DFT results

According to RPBE on rescaled r2SCAN geometries, a freestanding 0.67 nm (111) film of iridium (space group Fm-3m) (thickness: 3 atomic layers, top-side adsorbate: ordered O at 7.8 atoms/nm², temperature: 300 K, transport direction: [1-21]) (remark: not checked against measurements; functionals differ widely on its moments) has a ballistic conductance per unit width of 13.3 G₀/nm, an area-normalized ballistic conductance of 1.54 ×10¹⁵ S/m², a ballistic conductance per unit area normalised by its bulk value of 0.777, a relative conductivity σ/σ_bulk (constant-τ approximation, same τ for both) of 0.483 and a ballistic conductance normalised by that of the bare film for the same transport direction of 0.761.
According to PBEsol + non-self-consistent spin-orbit coupling on rescaled r2SCAN geometries, a freestanding 1.9 nm (111) film of elemental silver (space group Fm-3m) ([10-1] transport, 8 ML slab, 300 K) (remark: not checked against measurements) has a ballistic conductance per unit width of 22.4 G₀/nm, an area-normalized ballistic conductance of 0.926 ×10¹⁵ S/m², a ballistic conductance per unit area normalised by its bulk value of 1.00 and a relative conductivity σ/σ_bulk (constant-τ approximation, same τ for both) of 0.947.
According to PBEsol + non-self-consistent spin-orbit coupling on rescaled r2SCAN geometries, a freestanding 3.13 nm (001) film of moly disilicide (space group I4/mmm) (24 atomic planes, Si termination top and bottom, bulk-truncated d12(Si–Mo) = 1.29 Å, 300 K, I ∥ [110]) (remark: not checked against measurements) has a ballistic conductance per unit width of 7.63 G₀/nm, an area-normalized ballistic conductance of 0.189 ×10¹⁵ S/m², a ballistic conductance per unit area normalised by its bulk value of 1.57 and a relative conductivity σ/σ_bulk (constant-τ approximation, same τ for both) of 1.28.
According to PBEsol on rescaled r2SCAN geometries, a freestanding 2.87 nm (100) film of nickel disilicide (space group Fm-3m) (21 atomic layers, Si-terminated on both sides, T = 300 K, transport along [001]) (remark: not checked against measurements) has a ballistic conductance per unit width of 21.9 G₀/nm, an area-normalized ballistic conductance of 0.591 ×10¹⁵ S/m², a ballistic conductance per unit area normalised by its bulk value of 1.07 and a relative conductivity σ/σ_bulk (constant-τ approximation, same τ for both) of 0.988.
At the RPBE on rescaled r2SCAN geometries level, a free-standing 1.49 nm thick (001) film of TiSi2 (space group Fddd) (with a the shortest axis and c the longest, 7 atomic layers, 300 K, current along [1-10]) (remark: not checked against measurements) shows a ballistic conductance per unit width of 7.18 G₀/nm, an area-normalized ballistic conductance of 0.369 ×10¹⁵ S/m², a ballistic conductance per unit area normalised by its bulk value of 0.603 and a relative conductivity σ/σ_bulk (constant-τ approximation, same τ for both) of 0.364.
According to PBEsol on rescaled r2SCAN geometries, a freestanding 0.72 nm (110) film of scandium trialuminide (space group Pm-3m) (conduction along [1-10] at 300 K, ordered array of 4.2 chlorine adatoms per nm² on the upper face of 5 atomic layers ending in aluminum on both sides) (remark: not checked against measurements) has a ballistic conductance per unit width of 4.64 G₀/nm, an area-normalized ballistic conductance of 0.499 ×10¹⁵ S/m², a ballistic conductance per unit area normalised by its bulk value of 0.867, a relative conductivity σ/σ_bulk (constant-τ approximation, same τ for both) of 0.574 and a ballistic conductance normalised by that of the bare film for the same transport direction of 0.757.
According to DFT (r2SCAN), a freestanding 1.09 nm (112) film of niobium monophosphide (space group I4_1md) (10 atomic layers thick, inequivalent surfaces, Nb termination on top, current in the [1-10] direction at 300 K) (remark: not checked against measurements; magnetic here, unlike the bulk, perhaps spuriously; functionals differ widely on its moments) has a ballistic conductance per unit width for a Fermi level shift of -0.2 eV of 1.50 G₀/nm, a ballistic conductance per unit width for a Fermi level shift of -0.1 eV of 2.01 G₀/nm, a ballistic conductance per unit width for a Fermi level shift of +0.1 eV of 2.17 G₀/nm and a ballistic conductance per unit width for a Fermi level shift of +0.2 eV of 2.74 G₀/nm.
According to PBEsol + non-self-consistent spin-orbit coupling on rescaled r2SCAN geometries, a freestanding 1.12 nm (111) film of rhodium aluminide (space group Pm-3m) (13 atomic layers, Al-terminated on both sides, T = 300 K, transport along [1-21]) (remark: not checked against measurements) has a ballistic conductance per unit width for a Fermi level shift of -0.2 eV of 8.51 G₀/nm, a ballistic conductance per unit width for a Fermi level shift of -0.1 eV of 8.24 G₀/nm, a ballistic conductance per unit width for a Fermi level shift of +0.1 eV of 7.72 G₀/nm and a ballistic conductance per unit width for a Fermi level shift of +0.2 eV of 5.65 G₀/nm.